DFT (PBEsol) run on Si2CN4 in #41, Rh_Si center, 6.25% Rh substitution finished: cell spin magnetic moment = 1 μ_B, maximum local spin moment = 0.350 μ_B
N12 run on scheelite-type SrMoO4 in #88, Sc_Sr center, 1 out of 4 (remark: doubtful) finished: cell spin magnetic moment = 0.409 μ_B, maximum local spin moment = 0.158 μ_B
AM05 run on In2Al3PAs4 in #1, As_i^0 center, 30-site supercell (remark: doubtful) finished: cell spin magnetic moment = 0.466 μ_B, maximum local spin moment = 0.084 μ_B
HSEsol run on WO3 in #129, vanadium at the W position, 1 out of 8 (remark: doubtful) finished: cell spin magnetic moment = 0.500 μ_B, maximum local spin moment = 0.089 μ_B
DFT-LDA run on Mg2SiO4 in P-3m1, Pt substituting for Mg (site 2 of 2), 1 in 12 finished: cell spin magnetic moment = 1.999 μ_B, maximum local spin moment = 1.260 μ_B
AM05 run on CsCaMnCl6 in #5, Cl_i^0 center, 27-site supercell finished: cell spin magnetic moment = 11 μ_B, maximum local spin moment = 3.632 μ_B
vdW-DF-C09 run on α-Cu3V2O8, Mn_Cu center (4-fold site), 1 out of 6 finished: cell spin magnetic moment = 2 μ_B, maximum local spin moment = 3.508 μ_B
HSEsol run on Ba2La2Co4O11 in #47, V_Co^0 center (6-fold site), 38-site supercell finished: cell spin magnetic moment = 15 μ_B, maximum local spin moment = 2.512 μ_B
rMS-RPBEl run on MgY2HfO6 in #146, P_O center (site 1 of 2), 1 out of 24 finished: cell spin magnetic moment = 0.999 μ_B, maximum local spin moment = 0.281 μ_B
DFT (PBEsol) run on hexagonal Mg3BN3, Se_B center, 12.5% Se substitution finished: cell spin magnetic moment = 1 μ_B, maximum local spin moment = 0.171 μ_B
WC run on KTl in #64, V_K^0 center (next to 6 K and 4 Tl), 24-site supercell (remark: doubtful) finished: cell spin magnetic moment = 0.189 μ_B, maximum local spin moment = 0.022 μ_B
HSE06 hybrid DFT run on PdCuP2O7 in #5, V_O^0 center (site 4 of 4), 33-site supercell (remark: not the ground state) finished: cell spin magnetic moment = 3 μ_B, maximum local spin moment = 0.802 μ_B
HSE03 run on MnSbTe, neutral Mn vacancy in a sheet, 36-atom cell finished: cell spin magnetic moment = 34.82 μ_B, maximum local spin moment = 3.726 μ_B
mBJ run on rhombohedral BiAlO3 in R3c, Ti substituting for Bi, 1 in 8 finished: cell spin magnetic moment = 1 μ_B, maximum local spin moment = 0.885 μ_B
SOGGA11 run on Sr2SnO4 in P42/ncm, P substituting for O (site 1 of 3), 1 in 16 (remark: doubtful) finished: cell spin magnetic moment = 0.000 μ_B, maximum local spin moment = 0.000 μ_B
r2SCAN meta-GGA run on ZrGeO4 in #15, Ta_Zr center, 1 out of 4 finished: cell spin magnetic moment = 0.999 μ_B, maximum local spin moment = 0.734 μ_B